Computed values

When In₃GaAl₂N₆ in P3m1 is calculated with GGA-PBEsol, the crystallographic density D_x is 5.836 g/cm3, the avg. NN distance r_NN is 1.993 Å, the lattice parameter a is 3.318 Å, the c lattice constant is 16.48 Å and the ⟨d_NN⟩ (N site, 4-fold coordination) is 2.045 Å.
When TiSnTe₄ in Imma is calculated with r²SCAN (remark: doubtful: it includes the strain energy of another functional's geometry), the enthalpy of formation is -0.43 eV atom⁻¹.